{"formula": "AlSiP", "sg": "R3m", "xc": "PBEsol, with HSE06's band energies", "remark": "not converged", "conduction-band valley factor": 8.1}